DFT results

* columnar-ordered Mg-substituted wurtzite ZnO (Mg on 50% of cation sites, filled columns parallel to the c axis), σ = 0, Zn₂₄Mg₂₄O₄₈ supercell: r2SCAN (remark: not checked against measurements) lattice constant a 3.254 Å, lattice constant c 5.151 Å
* hexagonal Sc₅Si₃ in P6₃/mcm, cell and coordinates from the r²SCAN meta-GGA: PBEsol + Boltzmann transport with a constant mean free path (remark: the same calculation in r2SCAN missed its lab check) ordinary weak-field Hall coefficient at 295 K (negative if electron-like) (field along a) -4.05 ×10⁻¹⁰ m³/C, ordinary weak-field Hall coefficient at 295 K (negative if electron-like) (field along c) -9.38 ×10⁻¹⁰ m³/C, ordinary weak-field Hall coefficient at 295 K (negative if electron-like) (averaged over directions) -5.83 ×10⁻¹⁰ m³/C
* Si(100)-(2×1), with one F on each dimer atom, etch step F2(g) → F (on a further Si and a further Si) + F (on the site's neighbour Si), with the surface's Si-Si parted (the first reaction of F2 near the Si-Si back bond of (*Si)2(*SiF)SiF; biaxially strained by +2%), 1.23 nm² cell: r²SCAN+rVV10 (remark: not checked against measurements) reaction energy (from the separated reactants to the product) -6.01 eV
* CH₃C(C)CH adsorbed on Ru(0001) with a precoverage of 2.0 CN nm⁻², supercell area of 1.02 nm²: r²SCAN+rVV10//rev-vdW-DF2 (remark: the same calculation in rev-vdW-DF2 missed its lab check on clean surfaces) formation energy (against CH4(g) and H2(g)) 3.25 eV, change in adsorption energy from the clean surface (positive if weaker) 0.04 eV